DFT results

compound, space group, system, functional, remark, result
the reaction W(CH3C(CH2)(CH3)N)* → W* + CH3C(CH2)(CH3)N* on W(110), -, -, RPBE//rev-vdW-DF2, this method puts whole depositions too far uphill, reaction energy (each species adsorbed separately) -0.25 eV
N-decorated hcp Ru (10 -6 -4 1)/(8 -6 -2 -9) 70° asymmetric GB, -, "lowest arrangement found, 1.99 solute atoms per nm²", r²SCAN + Landauer transport, this method missed its lab check on pure metals' clean boundaries; a lower structure may exist, specific resistance added to the clean boundary's 0.012 fΩ m²; specific resistance 0.771 fΩ m²; mean electron reflection probability (incident from the (10 -6 -4 1) grain) 52.0 %; mean electron reflection probability (incident from the (8 -6 -2 -9) grain) 57.8 %; Landauer conductance per area 0.7116 ×10¹⁵ S/m²
one Pb atom on free-standing monolayer h-BN with a single N vacancy, -, -, HSE06+rVV10 on r²SCAN+rVV10 geometries, not checked against measurements, barrier to pass through the sheet from where it lands (from above) 6.54 eV; barrier to pass through the sheet from where it lands (from below) 6.54 eV
rhombohedral barium titanate, R3m, fluorine interstitial defect (F_{i}), DD-RSH-CAM, a lower state may be missing; a further charge may be stable; this method missed its lab check, lowest stable charge -1 e
aqueous half-reaction [CrO2Cl(OH)] + 2 H2O + 3 H⁺ + 3 e⁻ ⇌ [CrCl(OH)2(H2O)3], -, -, ωB97M-V/C-PCM//B3LYP-D4 with no outer waters, the same calculation in ωB97M-V/SMD missed its lab check, standard reduction potential vs SHE 1.50 V
amorphous In2O3, -, "O atom (bonded to 3 In at 2.12 to 2.19 Å), defect-free, quenched sample 1", LAK on r²SCAN geometries, such values missed their lab check; a learned potential made the glass, quadrupole coupling C_Q of ¹⁷O 3.89 MHz
Hf(OiPr)4 adsorbed on bare TiN(100), -, "not dissociated, surface concentration 0.56E14 cm-2", r²SCAN+rVV10, "this method missed its lab check; counts from the monomer, though the vapour can be largely dimers", adsorption energy (negative if bound) -4.08 eV
intralayer Ni interstitial in free-standing monolayer 2H-MoTe2, -, -, dielectric-dependent range-separated hybrid r²SCAN, -, most stable charge with Fermi level in mid gap 0.00 e; highest stable charge 1 e; lowest stable charge -1 e